Computed values

According to r2SCAN meta-GGA, chlorine substituting for aluminum at the metastable Σ5 (310)[001] symmetric tilt GB in θ-CuAl<sub>2</sub> (Al-site substitution, d = 0.7 Å from the GB plane, GB area per solute 0.91 nm²) (remark: not checked against measurements; a lower structure may exist; the solute relaxes over 1 Å off that site) has a segregation energy from a substitutional site in bulk CuAl2 (negative if bound) of -0.71 eV.